Computed values

Compound  Symmetry  Case  Functional  Remark  Result  measured
NaLi3H8N4  C2  at 4.5 GPa  GGA-PBE  -  harmonic average of the effective mass of holes over crystal directions 3.384 m0  -
Pt<sub>2</sub>SSe<sub>3</sub>  No. 12  -  PBE+D3(BJ)  -  calculated density 9.478 g/cc; mean nearest-neighbour (NN) spacing 2.470 angstrom; a-axis length 9.646 angstrom; b lattice parameter 7.434 angstrom; lattice parameter c 8.026 angstrom; ∠(a, c) of the conventional cell 126.6 degrees  -
W<sub>3</sub>SnSe<sub>8</sub>  No. 25  -  rev-vdW-DF2  -  computed bandgap energy 0.00 eV  -
Ga6P5As  R3  -  vdW-DF-cx  -  volume 21.3 Å³ per atom  -
SiGe  No. 186  -  GGA-PBEsol  doubtful: the gap is so narrow that the bands may be inverted  harmonic average of the effective mass of holes over crystal directions 0.092 m0  -
rock-salt InAs  Fm-3m  -  revTPSS  -  compression modulus 73 GPa  bulk modulus = 40.6 GPa (rock-salt, high-pressure phase, extrapolated to zero pressure, EDXD)
CsKCl2  R-3m  at 2 GPa  GGA-PBEsol  -  volume 32.2 Å³ per atom  -
ScNbO<sub>4</sub>  No. 115  -  PET-MAD-S 1.6 (machine-learned potential)  -  volume 10.5 Å³ per atom  -
MgFe<sub>2</sub>B<sub>2</sub>  No. 139  constrained to the LuFe<sub>2</sub>B<sub>2</sub> lattice  r2SCAN+rVV10  -  electronic DOS in a window of about ±0.2 eV centered on the Fermi energy 0.477 states/eV per atom; spin polarization near the Fermi level -33.12 %; largest on-site spin moment 2.021 μ_B  -
SiPBr  No. 46  +1% axial strain in the [001] direction  LDA  doubtful: it relaxed to a cell whose proportions differ from the given one's by over 8%  volume 24.5 Å³ per atom  -
VTiSi  No. 216  -  GGA-PBE  -  net magnetization 1.11 μB/atom  -
CdSiO<sub>3</sub>  No. 167  -  GGA-PBEsol  -  heat of formation -1.96 eV per atom  CdSiO3 (monoclinic, P21/c): formation enthalpy = -1189 kJ/mol, or -2.465 eV/atom (298 K)